DFT results

[DFT-HSE06] CuPdSn4 [Fmmm, No. 69], neutral Sn on the Pd site (Sn_Pd), 24-atom supercell, referenced to the pure elements (remark: doubtful: it includes the strain energy of another functional's geometry): formation energy = 2.85 eV
[DFT-PBEsol] Al3MoO12W2 [C2/m, No. 12]: formation energy = -2.55 eV/atom
[SevenNet-l3i5+D3(BJ) (machine-learned potential)] Sn3Si2GeN8 [Cm]: formation energy = -0.23 eV/atom
[MS2] O4TaY(110) surface [I41md, No. 109], 4.9 Å thick layer: electron affinity = 3.07 eV
[HISS] NS3Se3Y8 [R-3m, No. 166], neutral N self-interstitial (N_i), supercell of 30 atoms: density of states within about 0.4 eV of the Fermi level = 0.337 states/eV per atom
[DFT (LDA)] Al3CuNi3(11-20) surface [R3m, No. 160], 4.0 Å thick layer: computed band gap = 0.00 eV
[DFT-r2SCAN] Au2In3, (0001) surface slab, around 13 angstroms thick, outermost indium swapped out for palladium (remark: doubtful): work function = 4.64 eV
[DFT-PBEsol] Fe4ScSi2(001) surface [P42/mnm, No. 136], 3.7 Å thick layer: density of states within about 0.2 eV of the Fermi level = 1.165 states/eV per atom, spin polarisation near the Fermi level = -29.77 %, largest spin moment on one atom = 2.120 μB